Simulation summary

Calculations on Zr3Os (space group I222) with r2SCAN yield an atomic volume of 20.8 A^3/atom.